## Mg2Cd2S3Se in Cm, (010) surface, 8.2 Å film
DFT-HSE06 results
average nearest-neighbour interatomic distance: 2.444 Å
geometric slab thickness excluding atomic radii: 6.990 Å
shortest interatomic distance: 2.364 Å

## tetragonal Hf-Fe-Cu compound Hf5Fe4Cu(101) surface in #123, 9.1 Å thick film
DFT (LDA) results
theoretical bandgap: 0.0 eV

## cubic Mg-Rh-Pd-Zn compound MgRhPdZn in #216, In substitutional on Mg, 1-in-8 replacement
BEEF-vdW results
remark: doubtful
DOS within ~0.4 eV of EF: 0.267 states/eV per atom

## La3Cu2BiO8 in P4mm, Co substituting for Cu (site 1 of 2), 1 in 4
DFT-r2SCAN results
lattice parameter along the a axis: 3.985 Å
c-axis length: 12.60 Å
⟨dNN⟩ (dopant site, 4-fold coordination): 1.931 Å
atomic volume change ΔΩ/Ω0: 0.513 %

## Cs2TcF6 in P-3m1, (11-20) surface, 12.4 Å film
vdW-DF3-opt2 results
remark: doubtful: it includes the strain energy of another functional's geometry
surface energy σ: 0.4 J m⁻²

## monoclinic yttrium copper silicide Y3Cu4Si2(001) surface in #12, 15.3 Å thick film
DFT-r2SCAN results
average nearest-neighbour interatomic distance: 2.549 Å
geometric slab thickness excluding atomic radii: 12.83 Å
shortest interatomic distance: 2.314 Å

## cubic Ru-Pd-Ga compound RuPdGa2 in #225
BEEF-vdW results
DOS within ~0.2 eV of EF: 0.420 states/eV per atom
average vF: 5.027 10⁵ m/s

## monoclinic platinum silicide Pt3Si in #12, Pb substitutional on Si, 1-in-8 replacement
r²SCAN+rVV10 results
DOS within ~0.4 eV of EF: 0.319 states/eV per atom